First-principles data

Task: estimate the RPBE result for LiNbO3 (R3c) (LiNbO3-type structure, in compression along [2-1-10], other stresses relaxed) (remark: not checked against measurements).
Answer: first-peak true compressive stress of the perfect crystal 13.0 GPa and engineering compressive strain at the ideal compressive strength 10.4 %